According to r²SCAN, Co3Cu5 [No. 47] (remark: the magnetic order is undecided) has a largest atom-resolved magnetic moment of 1.97 μB, a spontaneous magnetization of 0.00 T, a magnitude of the spin polarization at the Fermi level of 0.00 % and an energy by which FM order is favored over the best competing order of -3 meV per magnetic atom.
According to r²SCAN, the (11-23) surface of ZrNb2Fe5 [R3m] has a γ_surf of 2.60 J/m^2.
At the r²SCAN level, Mn6Pd5Al7 [P-62m] (remark: the magnetic order is undecided) shows a largest atom-resolved magnetic moment of 3.91 μB, a spontaneous magnetization of 1.02 T, a magnitude of the spin polarization at the Fermi level of 29 % and an energy by which FM order is favored over the best competing order of 0.0 meV per magnetic atom.
According to r2SCAN+rVV10, YBiIrSe5 [No. 6] has an atomic volume of 25.5 Å³/atom.
According to r2SCAN+rVV10, YRhOsS5 [No. 186] has a density of 5.82 g/cm3, an E_hull (compound itself excluded from the hull) of 346 meV per atom, an E_coh of 5.08 eV/atom and a N(EF) of 0.39 per eV per atom.
According to r2SCAN+rVV10, Y2NiSnSe6 [Pnma] has a net magnetization of 0.00 μ_B/atom.
According to r²SCAN, Sc4SiS8 [F-43m] has an atomic volume of 21.5 Å³/atom.
At the r2SCANh level, FeVO3 [No. 161] shows a formation enthalpy of -2.33 eV/atom.